[HISS] trigonal intermetallic Mo₂Ru₃Ni (P3m1): calculated band gap = 0.00 eV
[DFT-HSE06] monoclinic ZnAl₂SiN₄ (Pm): calculated band gap = 3.91 eV